Simulation summary

crystal & symmetry & system & functional & formation energy per atom [eV/atom] \\
\hline
LiTiOF & Cc, #9 & no spin & DFT-r2SCAN & -2.52 \\